Calculated properties

orthorhombic Ag₃CaGa₂ in Cmmm by rev-vdW-DF2 => density of states within about 0.2 eV of the Fermi level 0.349 states/eV per atom
hexagonal IrLu in P6₃/mmc, ε_[0001] = -2.4%, uniaxial by AM05 => density of states within about 0.2 eV of the Fermi level 0.947 states/eV per atom, mean Fermi velocity 4.159 10⁵ m/s, uniaxial stress, positive in tension -3.165 GPa
monoclinic CTaTi in Cm, with the lattice vectors of TaVC by GGA-PBEsol => density of states within about 0.2 eV of the Fermi level 0.705 states/eV per atom
orthorhombic Ag₄TiY in Cmmm by r2SCAN+SOC => density of states within about 0.2 eV of the Fermi level 0.381 states/eV per atom, largest spin moment on one atom 0.971 μB, largest orbital moment on one atom, in size 0.004 μB
Mn3Cu in Pm-3m by rMS-RPBEl (remark: doubtful: the run may have ended in a false, metastable or unconverged electronic or spin state) => density of states within about 0.2 eV of the Fermi level 1.110 states/eV per atom, mean Fermi velocity 2.808 10⁵ m/s, spin polarisation near the Fermi level 43.17 %, largest spin moment on one atom 0.746 μB
tetragonal AlC₂Hf in P4/mmm by r2SCAN meta-GGA => density of states within about 0.2 eV of the Fermi level 0.585 states/eV per atom, mean Fermi velocity 4.541 10⁵ m/s, Drude plasma energy (mean over directions) 5.623 eV, Drude plasma energy (in the basal plane) 4.991 eV, Drude plasma energy (along c) 6.711 eV, resistivity times mean free path, ρλ (mean over directions) 7.949 10⁻¹⁶ Ω m²
tetragonal Pd₂RhSc in P4/mmm by GGA-PBEsol => density of states within about 0.2 eV of the Fermi level 1.023 states/eV per atom, mean Fermi velocity 3.344 10⁵ m/s, shear modulus (Hill average) 77.12 GPa, Young's modulus (Hill average) 202.7 GPa, elastic constant C11 248.9 GPa, elastic constant C12 145.8 GPa
tetragonal AlNiTa₄ in I422 by r2SCAN meta-GGA => density of states within about 0.2 eV of the Fermi level 0.903 states/eV per atom, Drude plasma energy (mean over directions) 3.186 eV, Drude plasma energy (in the basal plane) 3.187 eV, Drude plasma energy (along c) 3.184 eV, resistivity times mean free path, ρλ (mean over directions) 12.34 10⁻¹⁶ Ω m², resistivity times mean free path, ρλ (in the basal plane) 11.87 10⁻¹⁶ Ω m²